WMoTe2Se2 [No. 187]; r2SCAN+rVV10; principal EFG component V_zz at the W site -14.5 ×10²¹ V/m²; tungsten electric field gradient (EFG) asymmetry parameter 0.00; principal EFG component V_zz at the Mo site -8.61 ×10²¹ V/m²; molybdenum electric field gradient (EFG) asymmetry parameter 0.00; magnitude of C_Q(Mo) 4.58 MHz; maximum molybdenum nuclear quadrupole resonance (NQR) frequency 1.37 MHz
BaLaMn2O5 [No. 123]; r2SCAN+U; color coordinate L* 40; CIE 1976 a* coordinate -2; b* value -9; colour coordinate C* (CIELAB) 9
Na2NbO3F [No. 129]; hybrid DFT (HSE06); theoretical minimum vertical gap between the valence and conduction bands 4.10 eV; theoretical band gap in the presence of spin-orbit coupling 3.23 eV
CaRu2P2 [I4/mmm]; DFT (r2SCAN); Ca 3d contribution to N(E_F) in states per eV per Ca atom 0.15; Ru 4d contribution to N(E_F) in states per eV per Ru atom 0.30; P 3p contribution to N(E_F) in states per eV per P atom 0.13
LaScCu2Sn2 [No. 164]; DFT (r2SCAN); G 50.1 GPa; Young's modulus E 125 GPa; negative ratio of transverse to axial strain 0.24; density 6.94 g cm⁻³; incompressibility K 79.7 GPa; Ranganathan–Ostoja-Starzewski anisotropy index 0.57
C13H12F3N5 [No. 2]; r2SCAN+SOC; bandgap (r2SCAN, SOC included) 2.86 eV
Am5Ru2O12 [C2/m]; DFT (r2SCAN); local magnetic moment on Ru -1.05 μ_B
Mg4IrPt3 [No. 123]; DFT (r2SCAN); plasma frequency ω_p 5.74 eV; rms band velocity at the Fermi level 10.2 ×10⁵ m/s; electrical resistivity times electron MFP 16.2 ×10⁻¹⁶ Ω m²; smallest intraband plasma frequency 5.42 eV; ω_p,max 5.89 eV; product of resistivity and electron mean free path along the most favourable axis 15.5 ×10⁻¹⁶ Ω m²
LiNpS2 [No. 141]; DFT (r2SCAN); atomic volume 22.2 Å³/atom
Cr3PtN [No. 115]; DFT (r2SCAN); Cr 3d electron count per atom (filled states) 4.8; occupied Cr 3d band center relative to the Fermi level -2.17 eV; Pt 5d electron count per atom (filled states) 9.0; occupied Pt 5d band center relative to the Fermi level -3.37 eV; N 2p electron count per atom (filled states) 4.3; occupied N 2p band center relative to the Fermi level -5.65 eV
Y3Au4Si4 [No. 71]; DFT (r2SCAN); unscreened intraband plasma energy 2.85 eV; lowest unscreened intraband plasma energy over electric-field directions 2.06 eV; lowest plasmon energy ħω_pl 14.94 eV; solar absorptance α_s (opaque) 49 %; VLT (10 nm film) 21 %; width of the hyperbolic frequency range 0.00 eV
Zr7Rh2Pt2 [No. 44]; DFT (r2SCAN); total DOS at the Fermi energy calculated with SOC 0.89 per eV per atom; cohesive energy per atom with spin-orbit coupling (SOC) 6.14 eV per atom